DFT results

* HfTaTi2N4 (Cmmm), on the lattice of HfZrTi2N4: rSCAN density of states within about 0.2 eV of the Fermi energy 0.443 states/eV per atom
* tetragonal CaRhSiN (P4/nmm, No. 129): HISS+SOC density of states within about 0.2 eV of the Fermi energy 0.115 states/eV per atom